LDA (VWN) predicts that Ti5Ir (P4/mmm) (remark: doubtful: it includes the strain energy of another functional's geometry) has an energy relative to the C2/m phase of 43.25 meV/atom.
PET-OMat-S (machine-learned potential) gives Hg2MgSTe2 (I-4m2) (biaxially strained by -0.5% in the (110) plane) a V/N of 32.5 Å3/atom.
PBEsol gives La3Cu (Pnma) a theoretical band gap E_g of 0.00 eV.
SG4 gives NaF5 (I41/amd) (pressure: 10 GPa) a theoretical band gap E_g of 1.01 eV.
HSE06 gives SiC (P3m1) a theoretical direct band gap of 3.857 eV and a directionally averaged hole effective mass (harmonic mean) of 0.530 mₑ. When SiC (3C, F-43m) is measured, the smallest direct gap is 6.0 eV (298 K). When SiC (phase not stated) is measured, the hole mass is 1 m_e (mean value).
PET-OMat-S (machine-learned potential) predicts that HgCd3S2Se2 (R3m) has a formation enthalpy of -0.51 eV per atom.
optB88-vdW predicts that Ba2SrTi3O9 (Cm) (sheared by +1.5% between the [001] and [100] axes) has a directionally averaged hole effective mass (harmonic mean) of 1.203 mₑ.
HSE06 gives MgAgAs-type TiPtGe a V/N of 17.4 Å3/atom.